First-principles data

1. La2TiRh4As3 in P-4m2, no. 115: r²SCAN interband ε2 (3 eV) 18, interband ε2 (5 eV) 9.5
2. ScZn2 in Imma, no. 74: r²SCAN interband ε2 (0.5 eV) 62, interband ε2 (0.75 eV) 56, interband ε2 (1 eV) 34, interband ε2 (1.25 eV) 23, interband ε2 (1.5 eV) 17, interband ε2 (2 eV) 11
3. Ca3Ni7Zn2 in R-3m, no. 166: r²SCAN interband ε2 (0.5 eV) 82, interband ε2 (0.75 eV) 63, interband ε2 (1 eV) 50, interband ε2 (1.25 eV) 38, interband ε2 (1.5 eV) 23, interband ε2 (2 eV) 16
4. YOsPO in P4/nmm, no. 129: r²SCAN interband ε2 (3 eV) 8.3, interband ε2 (5 eV) 4.5
5. Ti8Cu3Ag in P4/mmm: r²SCAN interband ε2 (0.5 eV) 58, interband ε2 (0.75 eV) 47, interband ε2 (1 eV) 34, interband ε2 (1.25 eV) 36, interband ε2 (1.5 eV) 31, interband ε2 (2 eV) 29
6. RhPtZn4Si2 in P-6m2, no. 187: r²SCAN interband ε2 (0.5 eV) 26, interband ε2 (0.75 eV) 9.9, interband ε2 (1 eV) 5.8, interband ε2 (1.25 eV) 8.8, interband ε2 (1.5 eV) 11, interband ε2 (2 eV) 14
7. Ta7Mo in Cmmm, no. 65: r²SCAN interband ε2 (3 eV) 17, interband ε2 (5 eV) 15
8. BaAg2Ge2 in I4/mmm: r²SCAN interband ε2 (0.5 eV) 18, interband ε2 (0.75 eV) 14, interband ε2 (1 eV) 11, interband ε2 (1.25 eV) 9.5, interband ε2 (1.5 eV) 7.9, interband ε2 (2 eV) 11